Within DFT-HSE06, the (010) surface plane of monoclinic Mn2 S4 Ti1 in No. 12 (4.9 Å slab) (remark: doubtful) is found to have an ionization energy of 5.6 eV. The (100) surface of KInTe2 in I4/mcm (17.1 Å film) was studied in MGGAC, where its ionization energy equals 6.0 eV. Within DFT-PBEsol, the (100) surface plane of tetragonal Ag2 Cd1 Si1 Te4 in No. 121 (9.4 Å slab) is found to have an ionization energy of 5.2 eV. A (001)-oriented slab of Ag1 Cl2 Cs1 (about 11 Å thick, with gold in place of the outermost silver) was studied in DFT-PBEsol, where its ionization energy equals 5.2 eV. Within DFT-PBEsol, the (001) surface plane of monoclinic Ba2 Mg1 O3 in No. 15 (6.2 Å slab) is found to have an ionization energy of 4.2 eV. A two-dimensional (2D) nanosheet of rhombohedral germanium phosphide (GeP) in No. 166 (number of layers: 3) was studied in optB86b-vdW, where its ionization energy equals 5.1 eV. A (100)-oriented slab of Ba1 N2 Zr1 (about 10 Å thick, with strontium in place of the outermost barium) was studied in DFT-PBEsol, where its ionization energy equals 2.9 eV. The (100) surface plane of monoclinic Ge1 Sn1 in No. 4 (film thickness: 12.6 Å, termination: H) was studied in r2SCAN+D3(BJ)-ATM, where its ionization energy equals 4.9 eV. Within DFT-r2SCAN, the (010) surface plane of triclinic Br3 Cs1 In1 in No. 2 (22.5 Å slab) is found to have an ionization energy of 6.0 eV. The (010) surface of Ga5AlN3Sb3 in Cm (16.7 Å film) was studied in TASK, where its ionization energy equals 4.8 eV. Within DFT-HSE06, the (010) surface plane of monoclinic Cd1 Pb3 Se1 Te3 in No. 8 (4.4 Å slab) is found to have an ionization energy of 5.3 eV. The (110) surface plane of cubic As1 Rh1 Ti1 in No. 216 (4.1 Å slab) was studied in N12-SX, where its ionization energy equals 4.3 eV. The (001) surface plane of monoclinic Ga1 In1 Te3 in No. 14 (11.0 Å slab) was studied in DFT-PBEsol, where its ionization energy equals 5.0 eV. The (100) surface plane of tetragonal Cs1 K1 S1 in No. 129 (10.1 Å slab) was studied in DFT-HSE06, where its ionization energy equals 3.4 eV. The (10-11) surface of Zr2N2Se in P63/mmc (6.1 Å film) was studied in DFT-r2SCAN, where its ionization energy equals 6.0 eV. The (11-20) surface plane of rhombohedral Hf1 P2 Sr1 in No. 160 (7.6 Å slab) was studied in DFT (LDA), where its ionization energy equals 3.4 eV. Within HISS+SOC, the (010) surface plane of monoclinic Ag1 Ca1 La1 Te3 in No. 11 (6.5 Å slab) is found to have an ionization energy of 5.0 eV. The (110) surface of SrPdTe in I41md (14.1 Å film) was studied in r2SCAN+rVV10, where its ionization energy equals 3.8 eV. A two-dimensional (2D) nanosheet of S1 Se1 Sn1 Zn1 was studied in DFT-r2SCAN (remark: doubtful), where its ionization energy equals 5.9 eV. A two-dimensional (2D) nanosheet of monoclinic Sb2 Se1 Te2 in No. 11 (number of layers: 3) was studied in r2SCAN+D3(BJ), where its ionization energy equals 5.0 eV. The (11-20) surface plane of trigonal Mg1 S1 Se3 Zn3 in No. 156 (6.0 Å slab) was studied in DFT-r2SCAN, where its ionization energy equals 6.3 eV. Within vdW-DF-cx, the (001) surface plane of monoclinic niobium dioxide (NbO2) in No. 14 (5.1 Å slab) is found to have an ionization energy of 4.9 eV. Within r2SCAN+rVV10, a two-dimensional (2D) nanosheet of trigonal Cl7 Nb3 Te1 in No. 164 (number of layers: 2) is found to have an ionization energy of 5.4 eV. The (010) surface of Zn5SeTe4 in Cm (8.5 Å film) was studied in DFT-r2SCAN, where its ionization energy equals 5.5 eV. The (101) surface plane of tetragonal Au1 Rb1 S2 in No. 127 (14.5 Å slab) was studied in rev-vdW-DF2, where its ionization energy equals 4.6 eV. Within HISS, the (100) surface plane of tetragonal Ag1 Al1 Se4 Zn2 in No. 121 (8.6 Å slab) is found to have an ionization energy of 6.7 eV. Within DFT-r2SCAN, the (11-20) surface of AgTlO2 in R-3m (6.9 Å film) is found to have an ionization energy of 5.4 eV. Within DFT-HSE06, the (100) surface plane of tetragonal Cr1 Fr1 K2 O4 in No. 121 (15.9 Å slab) is found to have an ionization energy of 4.2 eV. Within HISS, a two-dimensional (2D) nanosheet of monoclinic Hf1 S4 Zr1 in No. 12 (number of layers: 2) is found to have an ionization energy of 7.5 eV. Within HISS, a (100) film of CsCdAs (about 9 Å thick (on the ordered crystal's own axes)) is found to have an ionization energy of 3.3 eV. The (010) surface plane of monoclinic zinc tungstate (ZnWO4) in No. 14 (4.7 Å slab) was studied in WC, where its ionization energy equals 7.0 eV. The (010) surface plane of orthorhombic Br1 N3 Pb1 in No. 62 (4.2 Å slab) was studied in DFT-PBEsol, where its ionization energy equals 6.3 eV.